First-principles data

the study of a defect (r²SCAN, along one configuration coordinate) predicts that Ag on the Mg site (Ag_Mg) in cubic Mg3CdS4 [P-43m] has a full width at half-maximum (FWHM) of the defect-related PL band at room temperature of 0.34 eV and a Huang-Rhys factor of the defect of 10.1.
the study of a defect (r²SCAN, along one configuration coordinate) gives Hf on the Pa site (Hf_Pa) in monoclinic Li3PaS4 [P2/c] a full width at half-maximum (FWHM) of the defect-related PL band at room temperature of 0.52 eV and a Huang-Rhys factor of the defect of 30.6.
the study of a defect (r²SCAN, along one configuration coordinate) gives Cu on the Ag site (Cu_Ag) in wurtz-stannite Ag2CdSiS4 a full width at half-maximum (FWHM) of the defect-related PL band at room temperature of 0.27 eV and a Huang-Rhys factor of the defect of 5.7.
the study of a defect (r²SCAN+rVV10, along one configuration coordinate) predicts that Co on the Te site (Co_Te) in orthorhombic Te2SeO7 [Pmn21] has a full width at half-maximum (FWHM) of the defect-related PL band at room temperature of 0.55 eV and a Huang-Rhys factor of the defect of 16.1.